First-principles data

Calculations on neutral P on the Sb site (site 1 of 3) in Ga₆PAs₂Sb₃ (Cm) (36-atom cell) with r2SCAN+rVV10 yield a calculated largest spacing between adjacent energy levels near the Fermi level of 0.372 eV and a calculated energy of the lowest unoccupied state relative to the highest occupied state of 0.372 eV.
Calculations on Cu substituting for Zn (site 3 of 6) in Mg2Zn6S5Se3 (P3m1) (1 in 18) with DFT-PBEsol yield a calculated largest spacing between adjacent energy levels near the Fermi level of 1.308 eV and a calculated energy of the lowest unoccupied state relative to the highest occupied state of 0.000 eV.
Calculations on a substitutional Mo impurity at the Cu site in CaCuO₂ (P4/mmm) (1 in 8) with DFT-HSE06 yield a density of states N(E) averaged over approximately EF ± 0.4 eV of 0.124 states/eV per atom.
Calculations on MgLaAu₄Zn₂ (R3̄m) with vdW-DF-cx yield a calculated bandgap of 0.00 eV.
With DFT-PBEsol, we obtain for B₁₂SbP (R3m) a static dielectric constant ε0 of 8.5.
With r2SCAN+D3(BJ)-ATM, we obtain for a substitutional S impurity at the O site in CaZrTeO₆ (P312) (1 in 18) an energy of substitution of 2.92 eV.
With DFT-HSE06, we obtain for a sheet of PtSn2V2Se10 (Cm) (1 layer) (remark: not the ground state) a magnetization M of 0.20 Bohr magnetons per atom.
With DFT-HSE06, we obtain for a substitutional Se impurity at the I site in a sheet of SrHI (1 in 8) (remark: doubtful) an E_vac − E_VBM of 7.02 eV.
With optB88-vdW, we obtain for a (101̄0) slab of Ti₂Co₃Si (P6₃/mmc) (4.1 Å film) a density of states N(E) averaged over approximately EF ± 0.2 eV of 1.083 states/eV per atom.
Calculations on a (112̄0) slab of HfTa₂Nb₂ (R3̄m) (11.7 Å film) with BEEF-vdW (remark: doubtful: it includes the strain energy of another functional's geometry) yield a surface formation energy of 2.22 J/m2.
With DFT-PBEsol, we obtain for Pb₃Sn₃Te₂Se₄ (Cm) an atomic volume of 29.1 Å³ per atom.
Calculations on Y₃CuZn₂ (P4/mmm) with HISS yield a density of states N(E) averaged over approximately EF ± 0.2 eV of 0.557 states/eV per atom.
Calculations on V₈O₁₉N (P1) with rVV10 yield a largest on-site spin moment of 0.533 Bohr magnetons.
With DFT-HSE06, we obtain for TiV2WSi2 (Pm) a density of states N(E) averaged over approximately EF ± 0.4 eV of 0.462 states/eV per atom.
With DFT-PBEsol, we obtain for Sr4SSe3 (P2/c) (remark: doubtful) an average electron effective mass of 0.38 m_0.
Calculations on a substitutional Au impurity at the Pt site (next to 8 Co and 4 Pt) in Co₄Pt₅ (I4/mmm) (1 in 15) with MACE-MPA-0 (machine-learned potential) yield an energy of substitution of 0.75 eV.
Calculations on a substitutional Co impurity at the Ru site in NbRu₂Al (Fm3̄m) (1 in 16) with N12 yield an energy of substitution of 0.69 eV.
With SCAN, we obtain for a substitutional W impurity at the Nb site in C15 NbCo₂ (1 in 8) a density of states N(E) averaged over approximately EF ± 0.4 eV of 1.424 states/eV per atom.
With DD-PBE0, we obtain for a substitutional Gd impurity at the Cd site in rhombohedral CdSnO₃ (1 in 8) (remark: doubtful) a net spin magnetic moment per cell of 7 Bohr magnetons and a largest on-site spin moment of 6.845 Bohr magnetons.
Calculations on a substitutional Cl impurity at the Se site in Sc₄As₃Se (Pm3̄m) (1 in 4) with DFT-PBEsol yield an energy of substitution of 0.57 eV.
With DFT-HSE06, we obtain for neutral As on the Sb site (site 3 of 3) in Al₇As₄Sb₃ (Cm) (28-atom cell) an average outward displacement of the defect's nearest neighbors of -0.138 Å and a largest host-atom relaxation distance of 0.157 Å.
Calculations on a substitutional N impurity at the S site (site 3 of 3) in Ta₂WS₅Se (Cm) (1 in 20) with SevenNet-l3i5 (machine-learned potential) (remark: doubtful: it includes the strain energy of another functional's geometry) yield an energy of substitution of 1.65 eV.
With DFT-PBEsol, we obtain for Y substituting for Lu in Ba2LuWO6 (Fm-3m) (1 in 4) an energy of substitution of 0.05 eV.
With DFT-HSE06, we obtain for Hf₃In (P6₃/mmc) a calculated bandgap of 0.00 eV.